Simulation summary

With DFT-r2SCAN, we obtain for D024 TiPd3 [P63/mmc] a calculated band gap of 0.00 eV. Calculations on the (110) surface of YSc4 [I4/mmm] (7.0 Å thick film) with rev-vdW-DF2 yield a work function of 3.05 eV.